Calculated properties

- Mn3TiSb2P6O24 (P1): r²SCAN+U average volume per atom 13.0 Å³ per atom
- Ni9Ti2Zr (R3m): r²SCAN average volume per atom 11.9 Å³ per atom